DFT results

Task: estimate the r²SCAN result for Cu3Si (space group P63/mmc).
Answer: mass density 7.80 g cm⁻³, ΔE vs. competing phases 24 meV per atom, atomization energy per atom 4.14 eV/atom and density of states at the Fermi level 0.25 per eV per atom

Q: What does strained cells' stresses (r2SCAN+rVV10) give for tetragonal Se4 Si1 Zn2 (space group I-4) (temperature: 600, bands: hse06, carriers: holes, doping: 19)?
A: The longitudinal modulus CL as entered in AMSET is 89 GPa.

Q: What does r²SCAN give for orthorhombic Cs2 Ga1 Li3 O4 (space group Ibam)?
A: The net spin moment is 0.0 Bohr magnetons per atom.

Q: What does r²SCAN give for Sr3LuIrO6 (space group R-3c)?
A: The net spin moment is 0.0 Bohr magnetons per atom.